DFT results

* La$_2$Co$_2$Rh$_3$B$_4$ (#69): r2SCAN shear modulus 95 GPa, Young's modulus 244 GPa